ScAg8Zn4 in C2/m, neutral Zn antisite on the Ag site (14-fold site), 26-atom supercell, elemental reference states
functional: r2SCAN+rVV10+SOC
remark: doubtful: it includes the strain energy of another functional's geometry
E_form: 0.05 eV

Ca3Cu2Mn2Sb4 in P-3m1, neutral Sb interstitial, 33-atom cell, from the pure elements
functional: BLYP
remark: doubtful: it includes the strain energy of another functional's geometry
E_form: 2.61 eV

Mn4Co3 in R-3, neutral Co antisite on the Mn site (next to 8 Mn), Co-rich environment, 28 atoms per supercell
functional: PBEsol
remark: doubtful
E_form: 0.02 eV

Fe2Pt5Pd5 in C2/m, neutral Pd vacancy (next to 2 Fe, 4 Pd and 6 Pt), 36-atom supercell, elemental reference states
functional: PET-OMat-S (machine-learned potential)
E_form: 1.16 eV

Na3Ca2BiO6 in Fddd, neutral Ca interstitial, 24-atom cell, from the pure elements
functional: PBEsol+D3(BJ)
remark: doubtful: it includes the strain energy of another functional's geometry
E_form: -2.87 eV

SnGe11 in Pm, neutral Ge vacancy (site 5 of 11), 24-atom cell, Sn-rich
functional: MS-PBEl
remark: doubtful: it includes the strain energy of another functional's geometry
E_form: 2.61 eV

HfNbCSn in P-3m1, neutral Hf vacancy, 32-atom cell, from the pure elements
functional: SevenNet-l3i5 (machine-learned potential)
E_form: 3.58 eV

RuCu3Zn4 in P4/mmm, neutral Ru antisite on the Zn site, 32-atom supercell, elemental reference states
functional: HSE06
remark: doubtful: it includes the strain energy of another functional's geometry
E_form: 1.14 eV